First-principles data

[r²SCAN] O vacancy with added 2 F near the interface of SiO2 on the polar faces of 4H-SiC, 5.0 Å into the a-SiO2 from interface 1, (0001) Si face of 4H-SiC in contact with SiO2 (remark: one site in one model; shallow levels aren't counted): energetically favoured defect charge q throughout the energy gap of 4H-SiC = 0.00 e